## Hf2BiNaO6 in #146
GGA-PBEsol results
static dielectric constant: 30.6

## InMgTlCl6 in #149
LAK results
computed smallest direct gap: 4.380 eV

## ScAlN2 in P4/nmm, at 4.5 GPa
HSE results
lowest optical phonon at the zone centre (negative if imaginary): 153.5 cm⁻¹

## GaInZrY in #216
rev-vdW-DF2 results
remark: doubtful: it includes the strain energy of another functional's geometry
formation energy: -0.36 eV/atom

## ordered MgSe0.4Te0.6 in #119, +1.6% strain along the [001] axis, no transverse cell relaxation
r²SCAN results
lowest optical phonon at the zone centre (negative if imaginary): 42.67 cm⁻¹
mean electronic relative permittivity: 4.729
long-wavelength refractive index (mean over directions): 2.175
birefringence (extraordinary less ordinary index): 0.006

## Cd4BeSSe4 in #44
HSE results
computed smallest direct gap: 1.773 eV

## GaK3P2O8 in #12
GGA-PBEsol results
static dielectric constant: 9.5

## Sr2CuO4 in I4/mmm
SevenNet-0 (machine-learned potential) results
volume: 13.6 Å³/atom

## MnRhPtAl in F-43m
DFT-LDA results
computed band gap: 0.00 eV

## Ga4P3As in P3m1
GGA-PBEsol results
computed band gap: 0.93 eV
experiment: GaP0.75As0.25 (alloy, F-43m): band gap 2.12 eV (300 K, indirect, single-crystal epitaxial film, optical measurement)

## Hg3GeO4 in #1
DFT-LDA results
lowest optical phonon at the zone centre (negative if imaginary): 47.98 cm⁻¹

## Al6NP2As3 in #156
HSE results
computed smallest direct gap: 0.808 eV